First-principles data

Crystal  Space group  System  Functional  Average nearest-neighbour interatomic distance [angstrom]  Slab thickness between the outermost nuclei [angstrom]  Shortest nearest-neighbor distance [angstrom]
Al1 O3 Sc1 (100) surface  C2/m  18.5 Å slab  DFT (PBEsol)  1.829  16.36  1.755
Al3 Ga2 P5 (010) surface  Cm  5.8 Å slab  r2SCAN meta-GGA  2.333  4.250  2.311
FePtNi  P3m1  (11-20) surface, 6.6 Å film  DFT (PBEsol)  2.427  5.286  2.340
Fe3Co2Ni  Cmmm  (010) surface, 17.5 Å film  DFT (PBE)  2.440  15.74  2.361